DFT results

DD-PBE0 run on substitutional fluorine impurity (F_O) in an amorphous oxide of In and Ga in the atomic ratio 1:1, 3-fold O site, pre-defect distances 1.84/1.86 Å to Ga and 2.08 Å to In (remark: a learned potential made the glass; not checked against measurements; one site in one model; includes a lasting rearrangement of the glass) finished: trap depth Ec − Et (-1/+1) = -0.88 eV
RPBE on r2SCAN geometries run on TiSi2 (space group Fddd), point defect Au_Ti, rich limits from the elemental reference phases or the onset of spontaneous vacancy formation, neglecting secondary compound phases (remark: not checked against measurements) finished: E_sol(Au), Ti-rich, μ_Au = E_bulk(Au) = 2.94 eV, E_sol(Au), Si-rich, μ_Au = E_bulk(Au) = 1.39 eV
DFT-LDA run on rutile TiO2, (101) film clamped to the lattice of MoO2, space group P1 (remark: not checked against measurements) finished: energy cost of straining the stress-free cell = 109.3 meV per formula unit, ½(σ11 + σ22) in the film plane (positive when tensile) = 11.7 GPa, in-plane epitaxial strain applied through basal lattice constant a (positive for tension) = 5.77 %, in-plane film strain due to the mismatch in c (positive if tensile) = -5.52 %
rev-vdW-DF2//r2SCAN+rVV10 run on non-crystalline HfO2 with 6.7 surface OH groups per square nanometer, reaction [C5H7O2]* + Ru(tmm)(CO)3 → [C5H7O2]Ru(tmm)(CO)2* + CO (Ru(tmm)(CO)3 = tricarbonyl(trimethylenemethane)ruthenium) at a full inhibitor layer of acetylacetone (enol) (bound by Hacac + OH* → C5H7O2* + H2O; 3.3 per nm²), less one molecule per cell,, lateral cell area: 1.19 nm² (remark: not checked against measurements; one patch of a glass that a learned potential made) finished: reaction energy from the separated reactants to the adsorbed products = 1.08 eV, ΔE_rxn (separated reactants → separated products) = 1.22 eV
ωB97M-V//ωB97X-D3(BJ) run on process CuI(g) + e⁻ → Cu⁺(g) + I(g) + 2e⁻ (remark: not checked against measurements; includes a large, rough spin-orbit shift) finished: thermochemical threshold Eth(0 K) = 10.48 eV
scalar-relativistic LDA run on isolated neutral Y–Sn atom pair, ΔE = E_pair − ΣE_atom, lowest electronic state identified (remark: not checked against measurements) finished: V(r = 2.2 Å) = -0.723 eV, V(r = 2.4 Å) = -2.006 eV, V(r = 2.6 Å) = -2.668 eV
DFT (r2SCAN) run on amorphous mixed oxide of indium, gallium and zinc in the atomic proportions 1:3:6, O atom (bonded to 1 Ga and 2 Zn; to 1 Ga and 3 Zn without the defect; 2.93 Å from the defect) at an O vacancy holding two H (charge 0; as two H on metals; the missing O was bonded to 1 Ga and 3 Zn; nearest metals Zn at 2.0 Å, Zn at 2.1 Å, Ga at 2.6 Å, Zn at 2.8 Å and Zn at 3.3 Å) (remark: not checked against measurements; a learned potential made the glass; with the core hole its sign may differ) finished: initial-state O 1s core-level binding energy shift relative to the O average in the defect-free film = -0.91 eV, initial-state ΔBE(O 1s) vs. the same atom without the defect = -0.75 eV
r2SCAN+rVV10 run on a single Ru adatom on Cu(111) under 3% of biaxial compression (remark: not checked against measurements) finished: activation energy for adatom hopping along the easiest direction = 0.013 eV
RPBE//r2SCAN+rVV10 run on 4H-SiC(0001), with one H on each top Si atom, after adsorbing 1.0 HF per nm², lateral cell area of 0.98 nm² (remark: a rebuilt layer, which a real surface needn't reach; on the hexagonally stacked one of this polytype's two terraces; r2SCAN+rVV10 missed its lab check on level shifts) finished: change in vacuum level on surface modification, aligned to the potential in the slab interior = 0.09 eV
B2GP-PLYP-D3(BJ)//ωB97X-D3(BJ) run on the gas-phase dissociative electron attachment e⁻ + BH2(tBu) → BH2 + tBu⁻ (remark: not checked against measurements) finished: thermochemical threshold Eth(0 K) = 4.12 eV
ωB97M-V/C-PCM//B3LYP-D4 with no outer waters and a literature proton hydration energy run on the aqueous half-reaction [Ir(NH3)5(H2O)]⁴⁺ + e⁻ ⇌ [Ir(NH3)5(H2O)]³⁺ (remark: the same calculation in ωB97M-V/SMD missed its lab check) finished: E°_red (vs. SHE) = 3.50 V
ωB97M-V/C-PCM//B3LYP-D4 run on the aqueous cleavage of the Si-N bond of Si(NH2)(OH)2-NH2 (a cluster model of silicon nitride) by water (helped by H3PO4), 3 further explicit waters, etchant at 1 mol/L, associative path (remark: this method missed its lab check) finished: Gibbs free energy of association of the separated reactants into the reactant complex at 25 °C = -7.8 kJ mol⁻¹, G(TS1) − G(separated reactants) for Si–O formation at 25 °C = 4.2 kJ mol⁻¹, free energy of intermediate 1 (adduct) at 25 °C with respect to the separated reactants = -10.0 kJ mol⁻¹, free energy of the hydrogen-transfer transition state TS2 with respect to the isolated reactants at 25 °C = -0.2 kJ mol⁻¹, Gibbs energy ΔG of the 2nd intermediate (addition complex) relative to the infinitely separated reactants at 25 °C = -11.5 kJ mol⁻¹, relative free energy of TS3 (2 H transfers, 25 °C, isolated reactants = 0) = 3.4 kJ mol⁻¹
DFT (r2SCAN) run on amorphous form of In2O3, O atom (bonded to 4 In at 2.05 to 2.24 Å), quenched structure 2, no defects (remark: such values missed their lab check; a learned potential made the glass) finished: C_Q (e²qQ/h) of ¹⁷O = -1.98 MHz, ηQ = 0.48
HSE06 on r2SCAN+rVV10 geometries run on wurtzite GaN with 4.17% B on the cation sublattice, (0001) film, -2% biaxial strain, Ga46B2N48 SQS cell, homogeneous polarization switching via the h-BN-like structure (remark: not checked against measurements) finished: barrier height for polarization switching = 615.9 meV per formula unit
r2SCAN + Boltzmann transport with a constant mean free path run on SrPtSb (space group P-6m2), relaxed using the r2SCAN functional (remark: this method missed its lab check; without dispersion, so weakly bound layers or chains may lie too far apart; so anisotropic that a polycrystal's value can lie far from the mean) finished: 295 K ordinary Hall coeff. (low field, B along a, − for electrons, + for holes) = 3.51 ×10⁻¹⁰ m³/C, low-field ordinary RH (295 K, H ∥ c) = 4.42 ×10⁻¹⁰ m³/C, direction-averaged ordinary low-field Hall coefficient RH at 295 K (negative for electrons) = 3.81 ×10⁻¹⁰ m³/C
B3LYP-D4/C-PCM with no outer waters run on [Mn(C2H3N3)(H2O)5]²⁺(aq), octahedral, sextet, ligand bound by 1 ring N, protonated at ring N; ligand, in any protonation state: 1,2,4-triazole finished: largest harmonic wavenumber = 3832 cm-1